Q: What does r2SCAN give for OsTm₄Te in Pnma, orthorhombic?
A: The mass per unit volume is 10.85 g/cm³, the E_hull (compound itself excluded from the hull) is -1 meV/atom and the density of states at the Fermi level is 0.70 per eV per atom.

Q: What does HSE06+D3 give for Mn2VS4 in P-1?
A: The computed VBM–CBM gap is 0.84 eV.

Q: What does HSE06+D3 give for NbVS4 in Pmma?
A: The computed smallest valence-to-conduction band separation at the same k-point is 0.68 eV, the mass per unit volume is 4.31 g/cm³ and the E_hull (compound itself excluded from the hull) is 111 meV/atom.

Task: estimate the r²SCAN+rVV10 result for Bi₂SrRaFr₂ in Pmc2₁, orthorhombic.
Answer: magnetization M 0.00 μ_B/atom